{"compound": "grain boundary diffusion of O along the Σ5 (210)[001] symmetric tilt grain boundary in fcc Au", "method": "RPBE", "remark": "the same calculation in r2SCAN missed its lab check", "segregation energy from the energetically most favorable site in bulk gold (negative if exothermic) [eV]": -0.45}